Simulation summary

Formula	Space group	Case	Method	Remark	Result
SiMe3(NMe2) adsorbed on InP(100)-(2×2), ending in P dimers with one H each	-	undissociated, 0.72 molecules/nm²	r²SCAN+rVV10	-	E_def(surface) 0.01 eV; E(adsorbate in adsorbed geometry) − E(relaxed free adsorbate) 0.03 eV; E_int between the deformed adsorbate and surface -0.72 eV; adsorption energy contribution from nonlocal vdW correlation -0.42 eV
reaction Ti(CH3)(NH2)Cp2* + H* → Ti(NH2)Cp2* + CH4* on N/Ti-terminated TiN(100)	-	-	harmonic transition-state theory on optB88-vdW//rev-vdW-DF2	the same calculation in rev-vdW-DF2 missed its lab check on barriers	log₁₀(k1/s⁻¹), forward step, per site with θ = 1 for each adsorbed reactant, T = 200 °C 2.2; log₁₀(k1/s⁻¹), forward step, per site with θ = 1 for each adsorbed reactant, T = 300 °C 4.1; log₁₀(k1/s⁻¹), forward step, per site with θ = 1 for each adsorbed reactant, T = 400 °C 5.4; log10 of the reverse rate constant in s⁻¹ at 300 °C, per site at unit coverages -10.6
V_As near the Al2O3/InAs(001) interface (In-terminated InAs)	-	interface 1 (Al2O3 on the upper cation-terminated (001) face of InAs), 2.0 Å into InAs, bonded to 4 In	HSE06 hybrid DFT	one site in one model; this method missed its lab check	a_iso (115In, atom with the most spin, q = -2) 3144.6 MHz
a-SiO2 (1.4 free OH nm⁻²)	-	etch step (*O)2Si(OH)2 + H2O(g) → (*O)Si(OH)3 + *OH (H2O breaking the Si-O back bond, with a neighbouring group of the surface as the proton's relay; once the site has reacted with 1 H2O), surface Si with pre-reaction bonds to O of 1.61, 1.63, 1.63 and 1.64 Å, of which the 1.63 Å one breaks, lateral cell area 1.45 nm²	HSE06-D3(BJ)//r²SCAN+rVV10	not checked against measurements; one patch of a glass that a learned potential made; one site of one small amorphous model; other bonds change too; the surface is metastable, as it has a lower form	product energy relative to the separated reactants 0.49 eV
clean Si(001)-2×1	-	band of the bend of SiH bonded to Ge and two Si (2 modes per cell) at the reacting site after the step SiHCl3(g) → SiCl3* + H* (at the two atoms of one dimer (bare Si and bare Ge)), 2.4 nm² cell	r²SCAN+rVV10	not checked against measurements; the product may have lower forms	infrared intensity per cell for polarization perpendicular to the surface 0.3 km/mol
the reaction HI* → H* + I* on Al/Cu-terminated θ-CuAl2(101)	-	-	r²SCAN+rVV10//rev-vdW-DF2	the same calculation in rev-vdW-DF2 missed its lab check; the saddle is mainly another motion than the bond's breaking	activation energy (Ea) relative to the adsorbed reactant state 0.04 eV; ETS relative to the gas-phase reactant -0.25 eV
fluorinated monoclinic HfO2(-111), with 18.3 F per nm², then modified (O replaced by 2 F: 2.3 per nm²)	-	recoil ejection of HfF4 from the surface, HfF4 incl. shared ligands, outward surface-normal kick, 3 Hf-F, 2 F-Hf surface bonds, Hf 1.52 Å below the top atom, 1.31 nm² cell, 0 K	r²SCAN molecular dynamics	not checked against measurements; may be off, as the trajectory didn't conserve energy well; a weaker kick sends it skimming sideways, and might free it in the end; the threshold for a recoil of one of its atoms alone could be quite different	minimum recoil kinetic energy needed to escape the surface 10.1 eV
single Mg interstitial in borosilicate glass containing four B per 15 Si atoms	-	charge state 0, averaged over the lowest-energy site in each cell	r²SCAN+rVV10 on r²SCAN geometries	not checked against measurements; the glass is a bond-switching model	insertion energy relative to bulk Mg 0.73 eV; dissolution energy with respect to a free Mg atom -1.08 eV
clean (001)-oriented C54 TiSi2 surface	-	surface Ti atom (bonded to H and 8 Si; level with the adsorbate-free surface's top heavy atom) beside intact adsorbed SiH3(NiPr2), adsorbed at an areal density of 0.64/nm²	RPBE ΔSCF on r²SCAN+rVV10 geometries	its lab check passed, but had no case like this; the thin slab distorts; the surface is metastable, as it has a lower form; a bond of the surface opens	Ti 2p3/2 BE shift from the substrate signal 0.42 eV
Ta	#229	O_i at the 71° mixed 1/2⟨111⟩ dislocation, b = 1/2⟨111⟩, line direction ⟨111⟩, slip plane (110), defect spacing of 8.5 Å along the line	r²SCAN on PBEsol geometries	this method missed its lab check	defect–dislocation binding energy, positive for attraction 0.21 eV
Sb_Si at the coincidence interface of tetragonal MoSi2(110) with elemental Ti(0001)	-	1 solute per 0.71 nm², 4:9 surface unit cell match, twist angle 0.1°, Ti strain 2.8% and 2.5%	r2SCAN meta-GGA	not checked against measurements; an idealized interface, with no sites tried inside the Ti; a lower structure may exist; a lower, rearranged form isn't counted; the conductor would break within itself first	free-surface segregation energy from a substitutional site in bulk MoSi2 (negative if bound), solute on the MoSi2 fracture surface -2.46 eV
SnSSe stacked AbC BaC on a SnS2 layer, its Se side down and S side up (Se-Sn-S)	-	anion positions in capital letters, lowest plane first, strained to remove the lattice mismatch	optB86b-vdW	not checked against measurements	electrostatic potential of the top vacuum region relative to the bottom one -251.9 mV; rigid-layer shear (C) mode frequency 18.5 cm⁻¹; layer-breathing phonon frequency with the layers treated as rigid 31.3 cm⁻¹
polar orthorhombic ZrO2 (space group 29) with cation-site Zn at 3.12% and compensating O vacancies on 1.56% of the O sublattice	-	biaxially strained (+2%) (001) film, single Zr31ZnO63 SQS, coherent polarization reversal through the tetragonal structure	HSE06 on r²SCAN+rVV10 geometries	the tetragonal structure is no minimum here, so the path may pass by others	calculated band gap (at the transition state) 5.47 eV
ordered Ga0.75Al0.25P	#215	gallium-site iridium, ordered alloy, under the most favorable growth conditions for the defect, Δμ_Ir = -1.21 eV and Δμ_Ga = -0.42 eV relative to the elemental phases	r²SCAN with HSE06 band edges	an unsure finite-size correction; not checked against measurements	defect formation energy ΔHD,q (q = -4, EF = EV) 11.81 eV
alpha-Al2O3	-	aluminum-site carbon neighboring aluminum-site lanthanum, defect charge of -1	r2SCAN meta-GGA	such values missed their lab check	initial-state O 1s core-level shift (CLS, binding-energy scale) from pristine bulk for one atom in the shell 2.8 Å from the defect center, higher in value of the shell's 2 site classes -0.86 eV; initial-state chemical shift of the oxygen 1s binding energy for one atom 3.1 Å from the centre of the defect, referenced to the perfect lattice -0.64 eV; initial-state chemical shift of the oxygen 1s binding energy for one atom 3.4 Å from the centre of the defect, referenced to the perfect lattice -0.63 eV; initial-state chemical shift of the oxygen 1s binding energy for one atom 3.5 Å from the centre of the defect, referenced to the perfect lattice -1.58 eV; initial-state chemical shift of the oxygen 1s binding energy for one atom 3.8 Å from the centre of the defect, referenced to the perfect lattice -0.77 eV; initial-state chemical shift of the oxygen 1s binding energy for one atom 4.3 Å from the centre of the defect, referenced to the perfect lattice -1.13 eV
short-circuited Pt(111)/Hf0.5Zr0.5O2(111)/Pt(111) capacitor with the film in the ferroelectric Pca2_1 phase	-	6 cation planes thick, ordered alloy, fcc Pt strained to fit the film, abrupt single-domain model, polarization counted from cubic fluorite, with 1/2 H added for each outermost cation at its top interface, polarized toward the top interface	TASK on r²SCAN+rVV10 geometries	the same calculation in HSE06 missed its lab check; an electrode reconstructed	electron Schottky barrier height with polarization pointing away from the interface 2.86 eV; φBn at the interface where P points from the film into the electrode 2.56 eV; hole barrier Φh at the interface with negative bound polarization charge 2.46 eV; hole Schottky barrier height with polarization pointing toward the interface 2.76 eV
structurally distorted (100)-oriented cubic TaN with a bare surface	-	O atom (bonded to C and Si, and to Ta of the surface) of intact adsorbed SiMe3(OMe), adsorbed at an areal density of 0.65/nm²	r²SCAN ΔSCF on r²SCAN+rVV10 geometries	not checked against measurements; the thin slab distorts; the surface is metastable, as it has a lower form; the slab is probably too thin, so it may be 0.4 eV off; at best metastable, as a reacted form is lower; the hole is probably overscreened in this small cell	core-level O 1s binding-energy shift (relative to O bonded to C and Si in gaseous SiMe3(OMe), after adding the adsorbate-free surface's work function) -0.10 eV; final-state (screening) part of the O 1s shift (relative to O bonded to C and Si in gaseous SiMe3(OMe), after adding the adsorbate-free surface's work function) -2.34 eV
SrF2(111)	-	top Sr atom (originally bonded to 7 F) carrying 1 OiPr (the surface has 1 F fewer), A = 1.29 nm² per surface cell	r²SCAN+rVV10	-	Bader charge of the Sr atom 1.71 e; overall QTAIM (Bader) charge of the ligands -0.82 e; outward relaxation of the Sr atom 0.01 Å; shortest Sr–surface bond length 2.48 Å; number of surface atoms still bonded to the Sr atom 6
amorphous SiO2 on amorphous InGaZnO4	-	Ga atom (bonded to 4 O at 1.83 to 1.90 Å; 2.4 Å from the defect's centre; 6.0 Å into the amorphous InGaZnO4 from the other interface) at an O vacancy with added H (charge +3; 6.3 Å into the amorphous InGaZnO4 from the interface) in a stack	HSE06 ΔSCF	atoms' shifts narrowly missed their lab check; one small model of the interface; includes a wider rearrangement of the stack; an unsure alignment; atoms move off their sites; the passivant doesn't stay bonded at the defect	Ga 2p BE shift (reference: mean peak position inside the amorphous InGaZnO4, defect absent) 0.68 eV
Si44O66 model of amorphous SiOₓ with x = 1.5	-	reaction Si-O + HCl → Si-Cl + H-O of one molecule with one Si-O bond, single site selected for low ETS, d(Si–O) = 1.66 Å, θ(Si–O–Si) = 145°, attacked Si bonded to 2 O + 2 Si, leaving O to 2 Si	rev-vdW-DF2 on r²SCAN+rVV10 geometries	barely checked against measurements; the glass is a bond-switching model; probably about 0.2 eV too low, to judge by coupled cluster on molecules	saddle-point energy (isolated molecule + pristine glass taken as zero) 0.21 eV; activation energy relative to the molecule's lowest-energy state next to the bond 0.57 eV
reaction Al(CH3)2Cl* → Al(CH3)Cl* + CH3* on Al-terminated RuAl(100) precovered with 2.5 acac per nm²	-	1.61 nm² cell, acac: acetylacetonate	RPBE//rev-vdW-DF2	the saddle has no imaginary mode on a rigid slab; any barrier to entering the layer is left out	ETS relative to the gas-phase reactant 1.03 eV
an isolated pair of neutral Re and Ir atoms	-	lowest electronic state found, relative to the separate atoms	scalar-relativistic PBE0	not checked against measurements	interaction energy ΔE_int at 1 Å 292.8 eV
amorphous In-Zn-O with In:Zn = 5:1	-	O atom (bonded to 3 In; 3.28 Å from the defect) at an O vacancy (charge +2; the missing O was bonded to 3 In; nearest metals In at 2.1 Å, In at 2.1 Å, In at 2.7 Å, Zn at 3.0 Å and In at 3.8 Å)	LAK on r²SCAN geometries	such values missed their lab check; a learned potential made the glass	electric quadrupole coupling constant C_Q of the O-17 nucleus -3.84 MHz
near-interface O vacancy complexed with 2 H atoms at o-Hf0.5Zr0.5O2(100)/a-SiO2	-	within orthorhombic-phase Hf0.5Zr0.5O2 at a distance of 3.0 Å from interface 1	HSE06 hybrid DFT	one site in one model; a metastable level; the passivant doesn't stay bonded at the defect; its depth differs with its charge; this method missed its lab check	Et − EV (+3/+2, o-Hf0.5Zr0.5O2) 2.23 eV
chlorine substituting for oxygen in amorphous indium gallium zinc oxide (In:Ga:Zn = 2:1:2)	-	oxygen site, original nearest neighbors: Zn 2.01 Å, In 2.08 Å, In 2.19 Å, In 2.24 Å	r2SCAN meta-GGA	a learned potential made the glass; not checked against measurements; one site in one model	Fermi level, counted upwards from the conduction band minimum, at which the ion takes two electrons and parts into a neutral O vacancy and a distant ion (charge +1) 0.31 eV
Ge(100)-(2×1) slab fully H-capped at the dimers, one H per dimer atom	-	etch step I(g) → I (on its neighbour Ge), with the surface's Ge-Ge (the named bond) parted, and Ge-H formed (the first reaction of I• near the Ge-Ge dimer bond of (*Ge)2(*GeH)GeI), A = 1.28 nm² per surface cell	RPBE//r²SCAN+rVV10	not checked against measurements; its electronic state is in doubt; without the halogen atom's spin-orbit coupling	reaction energy relative to the separated reactants -0.71 eV
wurtzite AlN with Zn on 8.33% of the cation sites and Sn on 8.33% of the cation sites	-	stress-free, one quasi-random Al40Zn4Sn4N48 cell, lowest unconstrained path found for polarization reversal in 48 formula units	HSE06 on r²SCAN+rVV10 geometries	not checked against measurements	polarization switching barrier 89.6 meV per formula unit
non-crystalline In–Ga–Zn oxide with [In]:[Ga]:[Zn] = 10:1:1	-	O atom (bonded to 4 In; 3.41 Å from the defect) (the higher in coupling of 2 such) at an O vacancy (charge +2; the missing O was bonded to 2 In and 1 Zn; nearest metals Zn at 2.2 Å, In at 2.3 Å, In at 2.9 Å, Ga at 3.0 Å and In at 3.6 Å)	r2SCAN meta-GGA	such values missed their lab check; a learned potential made the glass	electric quadrupole coupling constant C_Q of the O-17 nucleus 2.99 MHz; asymmetry parameter of the nuclear quadrupole interaction 0.60
V_O with 2 La replacing 2 adjacent Hf near the a-HfO2/a-InGaZnO4 interface	-	5.7 Å from interface 1 on the amorphous HfO2 side	HSE06 hybrid DFT	one site in one model	total spin magnetisation in charge state +1 1 Bohr magnetons; largest Hirshfeld-projected spin on any one atom, an O atom, charge state +1 0.68 Bohr magnetons
clean wurtzite ZnO(10-10)	-	C atom (in CHO2; bonded to H and 2 O) of reacted HCOOH (split into CHO2 (on Zn) and H (on O)), adsorbed at an areal density of 0.75/nm²	r²SCAN ΔSCF on r²SCAN+rVV10 geometries	other products may be lower; less sure, as electrons probably drifted into a level that the hole pulls down	C 1s core ionization energy (relative to the vacuum level of the surface with no adsorbate, calibrated using one experimental peak) 293.54 eV
dangling bond on a Si atom bonded to three N, with S added, near the interface of Si3N4 on the polar orientations of GaN	-	1.0 Å deep in a-Si3N4 on N-face GaN (000-1), interface 2	HISS	one site in one model; a metastable level in HSE06; a lower structure may be missing; the passivant also bonds to other atoms; the same calculation in HSE06 missed its lab check	Fermi level position above the GaN VBM where the stable charge state changes between 0 and -1 2.04 eV
bilayer of MoSiGeN4 (N-Ge-N-Mo-N-Si-N from the bottom) on MoSiGeN4 (N-Si-N-Mo-N-Ge-N from the bottom) in AbBcBbA BcCaCcB stacking	-	stacking sequence read from the bottom up, capital letters denote anions	HSE06-D3(BJ) on r²SCAN+rVV10 geometries	not checked against measurements	electrostatic potential of the top vacuum region relative to the bottom one 90.1 mV